Simulation summary

PBE predicts that TaC [P63mc] has a density of states within about 0.4 eV of the Fermi energy of 0.380 states/eV per atom.
PBEsol predicts that ScBP2 [#164] (under 7.5 GPa) has an average volume per atom of 14 Å^3/atom.